A free-standing 0.84 nm thick (110) film of RuAl (Pm-3m) (4 atomic layers) was studied in RPBE on rescaled r2SCAN geometries (remark: functionals differ widely on its moments), where its maximum atomic magnetic moment equals 0.00 μB.